DFT results

Formula & Case & Functional & Remark & Energy change on dissociation at 0 K [eV] \\
\hline
the gas-phase dissociation ZnMe(CH2SiMe3)⁻ → Zn(CH2SiMe3)⁻ + CH3 & - & ωB97M-V//ωB97X-D3(BJ) & not checked against measurements; more diffuse functions might bind the anion more; the ion is at best metastable & 1.70 \\
gas-phase unimolecular decomposition of the SiO(OH)$_2$ cation to Si(OH)$_2$ + O⁺ & - & ωB97M-V//ωB97X-D3(BJ) & not checked against measurements & 9.06 \\
the gas-phase dissociation Se(tBu)Cl⁺ → Se(tBu)⁺ + Cl & - & ωB97M-V//ωB97X-D3(BJ) & not checked against measurements & 2.76 \\
gas-phase dissociation ZnHEt⁺ → ZnEt + H⁺ & - & ωB97M-V//ωB97X-D3(BJ) & not checked against measurements & 8.01 \\
gas-phase dissociation AlMe3(OH2)⁻ → AlMe2(OH2)⁻ (as loosely held pieces) + CH3 & - & ωB97M-V//ωB97X-D3(BJ) & not checked against measurements; more diffuse functions might bind the anion more & 3.01 \\
Cl atom loss from the rearranged gas-phase CuClBr⁺ ion to give CuBr⁺ & - & ωB97M-V//ωB97X-D3(BJ) & not checked against measurements; the double hybrid and the other functionals disagree & 1.99 \\
gas-phase dissociation AsHPh⁻ → AsPh + H⁻ & - & ωB97M-V//ωB97X-D3(BJ) & not checked against measurements & 3.50 \\
gas-phase dissociation Mg(NH2)(NEtMe)⁺ → Mg(NEtMe)⁺ (rearranged) + NH2 & - & ωB97M-V//ωB97X-D3(BJ) & not checked against measurements & 3.08 \\
gas-phase dissociation GeF4(NHMe2)⁻ (in loosely held pieces) → GeF4⁻ + HNMe2 & - & ωB97M-V//ωB97X-D3(BJ) & not checked against measurements & 0.35 \\
Mo(C$_2$H$_4$)(CO)$_3$⁻(g) → Mo(C$_2$H$_4$)(CO)$_2$⁻(g) + CO(g) & - & ωB97M-V//ωB97X-D3(BJ) & not checked against measurements & 2.23 \\
ZnI⁺ → Zn⁺ + I in the gas phase & - & ωB97M-V//ωB97X-D3(BJ) & not checked against measurements & 2.13 \\
Co(SiCl$_3$)(CO)$_4$⁻(g) → Co(CO)$_4$⁻(g) + SiCl$_3$(g) & - & ωB97M-V//ωB97X-D3(BJ) & not checked against measurements; far from the other functionals; the double hybrid and the other functionals disagree & 1.74 \\
gas-phase dissociation Co(tBu-dad)⁺ → Co⁺ + tBu-dad & tBu-dad: 1,4-di-tert-butyl-1,4-diazabutadiene & ωB97M-V//ωB97X-D3(BJ) & not checked against measurements & 4.14 \\
Zr(NH$_2$)⁻ formation by gas-phase elimination of atomic F from ZrF(NH$_2$)⁻ & - & ωB97M-V//ωB97X-D3(BJ) & not checked against measurements & 6.99 \\
unimolecular decomposition of the free AsHF$_2$ cation to F + AsHF⁺ & - & ωB97M-V//ωB97X-D3(BJ) & not checked against measurements & 2.89 \\
unimolecular decomposition of the free InFI$_2$ cation to I + InFI⁺ & - & ωB97M-V//ωB97X-D3(BJ) & not checked against measurements & 0.74 \\
dissociation of Cu(PF$_3$)⁻ into Cu⁻ and PF$_3$ in the gas phase & - & ωB97M-V//ωB97X-D3(BJ) & not checked against measurements & 0.46 \\
gas-phase dissociation NCl3⁻ (much stretched) → NCl2⁻ (as loosely held pieces) + Cl & - & ωB97M-V//ωB97X-D3(BJ) & not checked against measurements & 1.72 \\
gas-phase dissociation AlEtCl2⁻ → AlEtCl + Cl⁻ & - & ωB97M-V//ωB97X-D3(BJ) & not checked against measurements & 2.31 \\
gas-phase dissociation MoCp(CO)(NO)⁺ → Mo(CO)(NO)⁺ + Cp & - & ωB97M-V//ωB97X-D3(BJ) & not checked against measurements; the double hybrid and the other functionals disagree; spin-contaminated & 4.55 \\
elimination of neutral SH from gaseous P(SH)$_3$⁻ (a loosely bound anionic complex) to form P(SH)$_2$⁻ & - & ωB97M-V//ωB97X-D3(BJ) & not checked against measurements & 2.07 \\
the gas-phase dissociation HNC⁺ → NH⁺ + C & parent molecule: hydrogen isocyanide & ωB97M-V//ωB97X-D3(BJ) & not checked against measurements; a ground state's spin is unsure & 10.37 \\
the gas-phase dissociation AlCl2(AsH3)⁻ (in loosely held pieces) → AlCl2⁻ + AsH3 & - & ωB97M-V//ωB97X-D3(BJ) & not checked against measurements & 0.14 \\
SiFCl⁻ formation by gas-phase elimination of atomic F from SiF$_2$Cl⁻ & - & ωB97M-V//ωB97X-D3(BJ) & not checked against measurements & 6.50 \\
GeH(OH)⁻ formation by gas-phase elimination of atomic H from GeH$_2$(OH)⁻ & - & ωB97M-V//ωB97X-D3(BJ) & not checked against measurements & 2.93 \\
gas-phase unimolecular decomposition of the P$_2$H$_4$ cation to PH$_2$PH + H⁺ & parent molecule: diphosphane & ωB97M-V//ωB97X-D3(BJ) & not checked against measurements & 7.99 \\
gas-phase dissociation AsCl2(NEtMe)⁺ → AsCl(NEtMe) + Cl⁺ & - & ωB97M-V//ωB97X-D3(BJ) & not checked against measurements; the ion is at best metastable & 8.01 \\
unimolecular decomposition of the free SbOF$_2$ cation to F + SbOF⁺ & - & ωB97M-V//ωB97X-D3(BJ) & not checked against measurements; a ground state's spin is unsure & 2.22 \\
RuH(PF$_3$)$_2$⁻(g) → RuH(PF$_3$)⁻(g) + PF$_3$(g) & - & ωB97M-V//ωB97X-D3(BJ) & not checked against measurements; far from the other functionals & 2.33 \\
gas-phase unimolecular decomposition of the C$_2$F$_5$ cation to CF$_3$CF + F⁺ & parent molecule: pentafluoroethyl radical & ωB97M-V//ωB97X-D3(BJ) & not checked against measurements & 13.01 \\
the gas-phase dissociation BBr⁻ → B⁻ + Br & - & ωB97M-V//ωB97X-D3(BJ) & not checked against measurements & 4.19 \\
the gas-phase dissociation MnH⁺ → Mn⁺ + H & - & ωB97M-V//ωB97X-D3(BJ) & not checked against measurements & 2.03 \\